Simulation summary

SbGaO2S (P4mm) by MS1 => ΔHf -1.2 eV/atom
Fe3Ni2 (I4/mmm) by PET-OMat-S (machine-learned potential) => ΔHf 0.0 eV/atom
Zn6HgTe7 (R3m) by DFT-r2SCAN => ΔHf -0.5 eV/atom
AgYSi (P63/mmc) by DFT-PBEsol => ΔHf -0.6 eV/atom
Bi2Ni3Te2 (C2/m) by DFT-PBEsol => ΔHf -0.2 eV/atom
HfVCoSi2 (I-4m2) by MACE-MPA-0 (machine-learned potential) => ΔHf -0.1 eV/atom
BaAsF (Cmcm) by DFT-HSE06 (remark: doubtful: it includes the strain energy of another functional's geometry) => ΔHf -2.5 eV/atom
MoSnPtS6 (P3m1) by DFT-HSE06 (remark: doubtful: it includes the strain energy of another functional's geometry) => ΔHf -0.4 eV/atom